Formula	Space group	System	Theory	Remark	Lowest stable charge [e]
C-type Sc2O3	-	substitutional Au on the Sc site (Au(Sc)), 24d Wyckoff site with 6 oxygen neighbors, average site–O distance 2.12 Å	DD-RSH-CAM	-	-2
ZrSiO4	I4_1/amd, tetragonal	Pt interstitial (Pt(i))	r²SCAN with HSE06 band edges	a further charge may be stable; a lower state may be missing; a charge may not be stable; the carriers may be the host's own	-4
GaAl3P4	P-43m	Ca on Al's site, an ordered alloy	DD-RSH-CAM	a lower state may be missing; a further charge may be stable; this method missed its lab check	-1
orthorhombic PbZrO3	-	substitutional Fe on the Zr site (Fe(Zr))	r²SCAN with HSE06 band edges	a further charge may be stable; a charge may not be stable; this method missed its lab check	-4
ScAl7N8	Cm	Pt on Sc's site, an ordered alloy	DFT-HSE06	-	-3
Al7BN8	Cm, monoclinic	substitutional Fe on the Al site (Fe(Al)), ordered alloy, Wyckoff position 4b, coordinated by 4 N at an average distance of 1.90 Å	r²SCAN with HSE06 band edges	the carriers may be the host's own; a charge may not be stable; a further charge may be stable; this method missed its lab check	-2
CdI2-type HfS2	-	Pt interstitial (Pt(i))	DFT-HSE06	a lower state may be missing; a further charge may be stable; this method missed its lab check	0.00
Mg3CdTe4	P-43m	Pb on Cd's site, an ordered alloy	DFT-HSE06	-	0.00
tetragonal BaTiO3	-	substitutional Cd on the Ba site (Cd(Ba))	DD-RSH-CAM	the perfect host is probably unstable at 0 K	0.00
ordered Ga0.75Al0.25P	P-43m, cubic	substitutional As on the Al site (As(Al)), ordered alloy	DFT-HSE06	a charge may not be stable	-1
ordered Ga0.5Al0.5Sb	P-4m2, tetragonal	substitutional C on the Al site (C(Al)), ordered alloy	r²SCAN+rVV10 with HSE06 band edges	a charge may not be stable; this method missed its lab check	-1
rhombohedral Bi2Se3	R-3m, rhombohedral	C interstitial (C(i))	r²SCAN+rVV10 with HSE06 band edges	a charge may not be stable; a lower state may be missing; this method missed its lab check	-2
ordered PbZr0.5Ti0.5O3	R3m, rhombohedral	substitutional Ag on the Zr site (Ag(Zr))	DD-RSH-CAM	a further charge may be stable	-3
ferroelectric orthorhombic ZrO2	-	substitutional Re on the Zr site (Re(Zr))	DFT-HSE06	a further charge may be stable	-5
ordered In0.25Al0.75P	P-43m, cubic	substitutional Pt on the In site (Pt(In)), ordered alloy	DFT-HSE06	-	-2
alpha-Si3N4	P31c	Gd on Si's site, on the 6c site with 4 N neighbours at a mean 1.74 Å	r²SCAN with HSE06 band edges	the carriers may be the host's own; a charge may not be stable; this method missed its lab check	-3
ferroelectric LiTaO3	R3c, rhombohedral	substitutional Ag on the Ta site (Ag(Ta))	r²SCAN with HSE06 band edges	a further charge may be stable	-4
Al8SbAs7	F-43m	interstitial Mo, an ordered alloy	r²SCAN with HSE06 band edges	a lower state may be missing; a further charge may be stable	0.00
galena (PbS)	-	substitutional Ru on the Pb site (Ru(Pb))	r²SCAN+rVV10 with HSE06 band edges	this method missed its lab check	0.00
YAG (Y3Al5O12)	-	substitutional Au on the Y site (Au(Y))	DFT-HSE06	-	-2
AlSb	F-43m	Cu on Al's site	r²SCAN+rVV10 with HSE06 band edges	a further charge may be stable; this method missed its lab check	-2
ordered In0.5Al0.5P	P-4m2, tetragonal	Mo interstitial (Mo(i))	DD-RSH-CAM	a lower state may be missing; this method missed its lab check	0.00